{"compound": "CsRbNa2Cd2O4", "space_group": "C2", "method": "DFT-r2SCAN", "conduction-band effective mass [m_e]": 0.34}
{"compound": "rhombohedral AlBiO3", "system": "+2.4% [11-20] uniaxial strain", "method": "DFT-HSE06", "conduction-band effective mass [m_e]": 0.35}
{"compound": "TiRuAl2", "space_group": "F-43m", "method": "DFT-PBEsol", "conduction-band effective mass [m_e]": 0.42}
{"compound": "NaCsBr2", "space_group": "P4/nmm", "system": "(001)-plane biaxial strain: +1.5%", "method": "DFT-PBEsol", "conduction-band effective mass [m_e]": 0.36}
{"compound": "Ba4SbTe2I", "space_group": "I4/mmm", "method": "DFT (LDA)", "remark": "doubtful", "conduction-band effective mass [m_e]": 0.28}
{"compound": "silicon tetrachloride", "space_group": "I-43m", "system": "at 2 GPa", "method": "HSE06+D3", "conduction-band effective mass [m_e]": 0.66}
{"compound": "Zn5In2S8", "space_group": "I-4m2", "system": "-0.8% uniaxial strain along [110]", "method": "DFT-HSE06", "conduction-band effective mass [m_e]": 0.20}
{"compound": "C4H3N3", "space_group": "Pc", "method": "DFT (LDA)", "remark": "doubtful", "conduction-band effective mass [m_e]": 3.78}
{"compound": "PtSrBr6", "space_group": "R-3m", "method": "HSE06+D3", "remark": "doubtful", "conduction-band effective mass [m_e]": 0.30}
{"compound": "RhBa3C3N3", "space_group": "P63/m", "method": "DFT-r2SCAN", "conduction-band effective mass [m_e]": 0.72}
{"compound": "carbon disulfide", "space_group": "Pnma", "method": "r²SCAN+rVV10", "remark": "doubtful", "conduction-band effective mass [m_e]": 1.62}
{"compound": "GaK3P2", "space_group": "C2/c", "method": "DFT-HSE06", "conduction-band effective mass [m_e]": 0.34}
{"compound": "Cs2CaMn2Te4", "space_group": "C2/m", "method": "DFT-r2SCAN", "remark": "not the ground state; doubtful", "conduction-band effective mass [m_e]": 4.17}
{"compound": "In2B2Al3P7", "space_group": "R3m", "method": "DFT-r2SCAN", "conduction-band effective mass [m_e]": 0.18}
{"compound": "wurtzite gallium phosphide", "system": "+1.5% shear deformation between [1-100] and [0001]", "measured": "GaP (F-43m): electron mass = 0.25 m_e (n-type, cyclotron mass, B along [100], pulsed-field cyclotron resonance)", "method": "DFT-HSE06", "remark": "doubtful", "conduction-band effective mass [m_e]": 0.19}
{"compound": "MoW2Se6", "space_group": "P-6m2", "system": "+1.5% equibiaxial strain in (0001), other strain components zero", "method": "GFN1-xTB (tight binding)", "remark": "doubtful: it relaxed to a cell whose proportions differ from the given one's by over 8%", "conduction-band effective mass [m_e]": 0.96}